DFT results

Q: What does r2SCAN+D3(BJ) give for O_F (site 4 of 6) in Bi2MgF12 (P-1) (1 in 24)?
A: The net spin magnetisation per cell is 1 Bohr magnetons and the largest local magnetic moment (spin contribution) is 0.910 Bohr magnetons.